{"formula": "Tl2NiAsF6", "sg": "P-1", "xc": "r²SCAN+U shifted to the HSE06 gap", "index of refraction at 589 nm along a principal axis tilted 49° from a": 1.93, "refractive index at 589 nm for light polarized at 25° to b": 2.01, "n (λ = 589 nm, E at 40° to c)": 2.30}